Simulation summary

ZnBe$_3$O$_4$ in #186 by r2SCAN meta-GGA => net moment 0.00 μB/atom
Tl2AgTaS4 in Fddd by HSE06 hybrid DFT => calculated least direct gap 2.90 eV